Computed values

- monoclinic ordered W0.25Mo0.75SSe (#6), -1% biaxial strain parallel to (001): HSE06@PBE computed smallest direct gap 1.554 eV
- tetragonal ordered PbZr0.5Ti0.5O3 (#99): GGA-PBE computed smallest direct gap 2.850 eV